DFT results

shorted Ni(001)/t-Hf0.5Zr0.5O2(100) (P42/nmc)/Ni(001) capacitor, 8 cation planes thick, ordered alloy, clamped to the polar phase's lattice, pseudocubic indices, fourfold axis in the plane along the polar phase's long axis, fcc Ni strained to fit the film, abrupt single-domain model / r2SCAN+rVV10 (remark: not checked against measurements) / E(capacitor) − E(same capacitor, polar film): 80 meV per formula unit / contribution of both interfaces and the field to the energy difference from the polar capacitor: 0.16 J/m²
short-circuited metal/insulator/metal stack of monoclinic P21/c Hf0.5Zr0.5O2(001) with O-terminated IrO2(100) contacts on both sides, 8 cation planes thick, ordered alloy, clamped to the polar phase's lattice, twofold axis a along the polar phase's long axis, rutile IrO2 strained to fit the film, abrupt single-domain model / RPBE on r2SCAN+rVV10 geometries (remark: not checked against measurements; the reference film became distorted at an interface) / E(capacitor) − E(same capacitor, polar film): -30 meV per formula unit / contribution of both interfaces and the field to the energy difference from the polar capacitor: 0.42 J/m²